DFT results

r2SCAN gives intermetallic TiAl (P4/mmm) (L10 structure, in compression along [001], other stresses relaxed) a distance between the Ti-Ti neighbours that the load stretches most (at 10% compressive strain) of 2.924 Å.